DFT results

Ru₃MoNb₆ [P2₁/m, monoclinic]
functional: DFT-r2SCAN
closest Nb–Ru contact distance: 2.69 angstrom
shortest Nb–Nb distance: 2.73 angstrom
closest Nb–Mo contact distance: 2.75 angstrom

KReO2F4 [P-421m]
functional: r²SCAN+rVV10 shifted to the HSE06 gap
refractive index in the long-wavelength limit: 1.63
electronic dielectric constant: 2.66
refractive index at a wavelength of 589 nm: 1.66
Δn (long-wavelength limit): 0.016
refractive-index anisotropy at 589 nm: 0.019
Abbe number (ν_d): 32